According to PET-OMAD-S (machine-learned potential), ordered CaCd0.5Zn0.5Te2 (space group I-4) has a Voigt–Reuss–Hill shear modulus of 5.60 GPa, a Young's modulus (Voigt–Reuss–Hill average) of 15.91 GPa, a c11 of 44.32 GPa, a c12 of 31.29 GPa, a c13 of 30.18 GPa and a c33 of 31.94 GPa.

According to GW (G0W0@r²SCAN), GaAl2Sb3 (space group Imm2) has a calculated direct gap Eg,dir of 1.855 eV.

According to hybrid DFT (HSE06), LaFe2Si (space group R-3m) (remark: doubtful) has an enthalpy of formation of -0.2 eV atom⁻¹.

According to DFT (PBEsol), Ru3ZrSi2 (space group P-3m1) has a longitudinal sound velocity vl (polycrystalline) of 6.515 km/s, a speed of sound (shear waves, polycrystal) of 3.344 km/s and a θD from the mean sound velocity of 465.1 K.

According to DFT-LDA, LiK2AlCl6 (space group Fm-3m) has an enthalpy of formation of -2.0 eV atom⁻¹.

According to DFT (PBEsol), Pt2CdCu (space group P4mm) has a lowest Γ-point phonon frequency excluding acoustic modes (imaginary reported as negative) of 83.46 cm^-1 and an electron-phonon mass enhancement parameter λ of 0.221.

According to MS-PBEl, ordered Cd0.4Hg0.4Zn0.2Se (space group Imm2) (remark: doubtful: the gap is so narrow that the bands may be crossed or inverted) has a calculated direct gap Eg,dir of 0.097 eV.

According to PET-OMat-S (machine-learned potential), TiCoNi (space group Imma) has an average volume per atom of 12 Å3/atom.

At the MEAM (force field) level, Ti3Al (space group I4/mmm) shows an energy difference ΔE with respect to the P63/mmc phase of 72.39 meV per atom.

According to hybrid DFT (HSE06), CsRbAlInO4 (space group P2/m) has a calculated bandgap energy of 4.0 eV.

According to PET-MAD-S 1.6 (machine-learned potential), ordered Cs1.5Rb0.5AuAs0.5P0.5 (space group Pm) has a Voigt–Reuss–Hill shear modulus of 6.41 GPa, a Young's modulus (Voigt–Reuss–Hill average) of 17.19 GPa, a Poisson's ratio (Voigt–Reuss–Hill average) of 0.341, a longitudinal sound velocity vl (polycrystalline) of 2.141 km/s, a speed of sound (shear waves, polycrystal) of 1.051 km/s and a θD from the mean sound velocity of 107.2 K.

At the DFT (PBEsol) level, IrNiPb4 (space group P4/mmm) (remark: without LO-TO splitting) shows a highest optical phonon frequency at Γ of 130 cm^-1.

At the HSE12s level, Ti3Au (space group P4/mmm) (+2% biaxial strain in the (001) plane, other dimensions held) (remark: without LO-TO splitting) shows a highest optical phonon frequency at Γ of 253 cm^-1.

At the PET-OMat-S (machine-learned potential) level, Cd2Ge2AsP3 (space group C2) (-2% uniaxial strain along [100]) shows an average volume per atom of 24 Å3/atom.

According to hybrid DFT (HSE06), Cd3Mg3S2Se4 (space group P-3m1) has a calculated bandgap energy of 1.4 eV.

At the DFT (r2SCAN) level, YScZn2 (space group P4/mmm) shows an enthalpy of formation of -0.4 eV atom⁻¹.

At the DFT (r2SCAN) level, YInAl2N4 (space group I-4) shows a Voigt–Reuss–Hill shear modulus of 63.07 GPa, a Young's modulus (Voigt–Reuss–Hill average) of 167.4 GPa, a c11 of 237.7 GPa, a c12 of 129.0 GPa and a c13 of 142.8 GPa.

According to MACE-MPA-0 (machine-learned potential), In3NbTe2 (space group I4/mmm) (remark: doubtful: it relaxed to a cell whose proportions differ from the given one's by over 8%) has a c44 of 7.72 GPa, a Poisson's ratio (Voigt–Reuss–Hill average) of 0.332, a longitudinal sound velocity vl (polycrystalline) of 3.057 km/s, a speed of sound (shear waves, polycrystal) of 1.534 km/s and a θD from the mean sound velocity of 164.0 K.

At the DFT (r2SCAN) level, Fe2Co3Ni (space group P4mm) shows an enthalpy of formation of 0.0 eV atom⁻¹.

According to rev-vdW-DF2, CuInTe2 (space group R3m) (remark: doubtful: it includes the strain energy of another functional's geometry) has an energy difference ΔE with respect to the I-42d phase of 36.05 meV per atom.

At the DFT-LDA level, TiCu2Zn (space group Fm-3m) shows a B0 of 166 GPa.

At the mBEEF level, Ni4BP (space group P4/mmm) shows a density of states N(E) averaged over approximately EF ± 0.2 eV of 0.452 states/eV per atom.

According to PET-OMAD-S (machine-learned potential), AuBiS2 (space group R-3m) has a lowest Γ-point phonon frequency excluding acoustic modes (imaginary reported as negative) of 44.89 cm^-1.

At the DFT (r2SCAN) level, ZrPt2O6 (space group P-31m) shows a CBM effective mass of 0.79 m_e.